DFT results

Sr5PbS6 in C2/m, monoclinic was studied in r2SCAN+rVV10 shifted to the HSE06 gap, where its onset of direct absorption at 1 per μm equals 3.89 eV, its calculated onset above band gap equals 0.51 eV, its onset of direct absorption at 10 per μm equals 4.33 eV, its direct absorption at 589 nm equals 0.00 per μm and its efficiency of an ideal solar cell 0.5 μm thick by direct absorption equals 0.3 %.

C14H18Br2N2Pd in P-1 was studied in r2SCAN+rVV10, where its distance to the next valence band equals 0.17 eV.

Within DFT (r2SCAN), BaPt4Si4 in I4/m, tetragonal is found to have an electrons per atom (filled shells, Ba 5p) of 6.0, a band centre from the Fermi level (filled shells, Ba 5p) of -14.13 eV, an electrons per atom (filled shells, Pt 5d) of 9.0, a band centre from the Fermi level (filled shells, Pt 5d) of -4.65 eV, an electrons per atom (filled shells, Si 3p) of 2.9 and a band centre from the Fermi level (filled shells, Si 3p) of -4.94 eV.

Within r2SCAN+rVV10, Rb3Sr2NpS6 in C2/m, monoclinic is found to have a nearest neighbours (Np–S) of 2.65 Å, a nearest neighbours (Sr–S) of 2.98 Å and a nearest neighbours (Rb–S) of 3.26 Å.

Within r2SCAN+rVV10, Fr2NaInBr6 in Fm-3m is found to have a distance to the next valence band of 0.00 eV.

The 119Sn Mössbauer spectrum of Nb6MnSn in Pm-3 was studied in DFT (r2SCAN), where its isomer shift against CaSnO3 or SnO2 (Sn) equals 1.45 mm/s and its quadrupole splitting (Sn) equals 0.00 mm/s.

Within DFT (r2SCAN), Tl3Cd2SbO6 in C2/m is found to have a mean Bader charge (Tl) of 0.69 e, a mean Bader charge (Cd) of 1.28 e, a mean Bader charge (Sb) of 2.94 e and a mean Bader charge (O) of -1.26 e.

H3S2 in P1, triclinic was studied in r2SCAN+rVV10, where its energy of formation equals -0.13 eV per atom.

RbCa2CeCl8 in P2/m, monoclinic was studied in r2SCAN+U, where its site moments (Ce) equals 0.99 μB.

Sc3RhGa2AlSn2 in Amm2, orthorhombic was studied in DFT (r2SCAN), where its reflectance (450 nm) equals 51 %, its reflectance (550 nm) equals 47 %, its reflectance (633 nm) equals 52 % and its reflectance (650 nm) equals 53 %.

Within r2SCAN+rVV10, CdSiSb2 in I-42d, tetragonal is found to have an elastic constant (C11) of 79.1 GPa, an elastic constant (C12) of 40.3 GPa, an elastic constant (C13) of 43.1 GPa, an elastic constant (C33) of 70.9 GPa, an elastic constant (C44) of 35.1 GPa and an elastic constant (C66) of 32.8 GPa.

Within hybrid DFT (HSE06), Tm2Au2Sn in P42/mnm (remark: 4f levels left out) is found to have a calculated band gap of 0.00 eV.